1. Cs$_2$SnIClBr$_2$ (No. 6): r2SCAN calculated E$_{gap}$ 0.50 eV